First-principles data

r²SCAN run on EuGe2-type BaSi₂ finished: defect-free London length λL calculated with r2SCAN, including the spin-orbit correction if any = 66 nm, intrinsic coherence length ξ0 (r²SCAN, SOC-corrected where applicable) = 5726 nm, electron–phonon coupling constant times mean square phonon energy (r2SCAN, including any spin–orbit correction) = 254 meV², α²F-weighted log-average phonon energy from r2SCAN, including any correction for SOC = 21.2 meV
r²SCAN run on MgNi₄P₃ (P4/mmm) finished: defect-free London length λL calculated with r2SCAN, including the spin-orbit correction if any = 48 nm, intrinsic coherence length ξ0 (r²SCAN, SOC-corrected where applicable) = 1544 nm, electron–phonon coupling constant times mean square phonon energy (r2SCAN, including any spin–orbit correction) = 263 meV², logarithmic average phonon frequency ω_log = 19.7 meV
r²SCAN run on MgAl₃ (Pm3̄m) finished: defect-free London length λL calculated with r2SCAN, including the spin-orbit correction if any = 24 nm, intrinsic coherence length ξ0 (r²SCAN, SOC-corrected where applicable) = 3773 nm, electron–phonon coupling constant times mean square phonon energy (r2SCAN, including any spin–orbit correction) = 301 meV², logarithmic average phonon frequency ω_log = 25.1 meV
r²SCAN run on TiVTc2 (P4/mmm) finished: defect-free London length λL calculated with r2SCAN, including the spin-orbit correction if any = 34 nm, intrinsic coherence length ξ0 (r²SCAN, SOC-corrected where applicable) = 3575 nm, electron–phonon coupling constant times mean square phonon energy (r2SCAN, including any spin–orbit correction) = 263 meV², logarithmic average phonon frequency ω_log = 25.1 meV
r²SCAN run on Ca₂ScO₃ (Immm) finished: defect-free London length λL calculated with r2SCAN, including the spin-orbit correction if any = 54 nm, intrinsic coherence length ξ0 (r²SCAN, SOC-corrected where applicable) = 2692 nm, electron–phonon coupling constant times mean square phonon energy (r2SCAN, including any spin–orbit correction) = 515 meV², α²F-weighted log-average phonon energy from r2SCAN, including any correction for SOC = 35.4 meV